| formula | space group | system | method | remark | result |
|---|---|---|---|---|---|
| CaCu2Zn2 | I4/mmm | neutral Zn vacancy, 25-atom cell, from the pure elements | LDA | doubtful: it includes the strain energy of another functional's geometry | energy of formation 1.3 eV |
| (11-20)-oriented CdPb2SeTe2 surface | P3m1 | 6.6 Å film | HSE06 | - | valence band maximum below the vacuum level 5.2 eV |
| Ti3S5Te | P3m1 | - | rVV10 | - | N(E) within ~0.4 eV of EF 0.438 states/eV per atom |
| Co6NbTa6 | R-3m | - | MACE-MPA-0 (machine-learned potential) | - | frequency of the lowest Γ-point optical mode (negative values denote imaginary frequencies) 53.98 cm⁻¹ |
| CrB-type niobium monoboride | Cmcm | - | r2SCAN | - | N(E) within ~0.4 eV of EF 0.230 states/eV per atom |
| (110)-oriented Cu2CoRu surface | P4/mmm | 3.5 Å film | PBEsol | - | magnetic moment 0.8 μ_B/atom |
| Al2NiTa | P4/mmm | - | HSE03+SOC | - | N(E) within ~0.2 eV of EF 0.337 states/eV per atom; average Fermi velocity 5.385 10⁵ m/s |
| Na2LaBiTe4 | P2/m | neutral Bi interstitial, 32-atom cell, from the pure elements | SevenNet-0 (machine-learned potential) | doubtful | energy of formation 1.3 eV |
| Ti3CuGa3 | C2/m | (100) surface, 9.8 Å film | LDA | - | workfunction 3.8 eV |
| Sn3CaSe4 | Pm-3m | - | r2SCAN | - | mass density 5.453 g/cc; average nearest-neighbour interatomic distance 3.004 Å; a-axis lattice constant 6.008 Å; average distance from Sn to its 6 nearest neighbors 3.004 Å; average distance from Ca to its 6 nearest neighbors 3.004 Å |
| W3Ta2S5Se5 | Cm | neutral interstitial W (W(i)), 30-atom cell, from the pure elements | rVV10 | - | energy of formation 1.9 eV |
| (001)-oriented CrWV3 surface | C2/m | 5.8 Å film | HSE06 | - | N(E) within ~0.2 eV of EF 0.565 states/eV per atom |
| SrRhZn | P4/nmm | - | HSE06 | - | computed VBM–CBM gap 0.0 eV |
| KGdPdO3 | C2/m | (100) surface, 12.5 Å film | HSEsol | - | valence band maximum below the vacuum level 4.3 eV |
| ScTiNi4Al2 | P4/mmm | In substituting for Al (14-fold site), 1 in 8 | SevenNet-0 (machine-learned potential) | - | energy of substitution 0.5 eV |
| CuNi2Au3Ag3In6 | R3 | - | BLYP | - | computed VBM–CBM gap 0.0 eV |